Computed values

wurtzite-derived ZnSiN2 | r2SCAN | static relative permittivity 9.3
cubic MgHfIrAl (space group F-43m, cubic) | HSE06 | lowest optical-branch frequency at the BZ center (negative for an imaginary mode) 118.1 cm^-1
monoclinic Hf2H4SeS3 (space group Cm, monoclinic) | HSE06+D3(BJ) | atomic volume 18.7 Å^3/atom
TiMoReS6 (space group Cm), at 3 GPa | HSE06+D3(BJ) | computed band gap Eg 0.00 eV